Calculated properties

Compound  Symmetry  Functional  Volume per atom [Å^3/atom]
CsMg₆Al₅Te₁₄  P1  r²SCAN  34.4